Simulation summary

trivanadium heptoxide in No. 139
functional: r²SCAN
density: 3.80 g/cm³
energy above competing phases: 5 meV/atom
cohesive energy: 5.92 eV/atom
states at Fermi level: 0.11 per eV per atom
measured: V3O7 (C2/c): density = 3.61 g/cm³

Cd2P3Cl in No. 15
functional: r2SCAN+rVV10
density: 4.41 g/cm³
energy above competing phases: -9 meV/atom
cohesive energy: 2.93 eV/atom

α-Pt3Nb
functional: PBEsol
density: 18.31 g/cm³
energy above competing phases: -77 meV/atom
states at Fermi level: 0.61 per eV per atom

InZn2AgTe4 in No. 121
functional: r²SCAN
density: 5.74 g/cm³
energy above competing phases: 10 meV/atom
cohesive energy: 2.62 eV/atom

Li2BaAs in P4/nmm
functional: r2SCAN+rVV10
density: 3.48 g/cm³
energy above competing phases: 55 meV/atom
cohesive energy: 2.97 eV/atom
states at Fermi level: 0.23 per eV per atom

HgZn8Fe3P8O32 in No. 2
functional: r2SCAN+U
density: 4.25 g/cm³
energy above competing phases: 28 meV/atom

Pd8MnTe2 in No. 12
functional: r²SCAN
density: 10.68 g/cm³
energy above competing phases: 46 meV/atom
cohesive energy: 3.98 eV/atom
states at Fermi level: 0.46 per eV per atom

CuZr2Mg in No. 99
functional: r²SCAN
density: 5.64 g/cm³
energy above competing phases: 31 meV/atom
cohesive energy: 4.31 eV/atom
states at Fermi level: 0.48 per eV per atom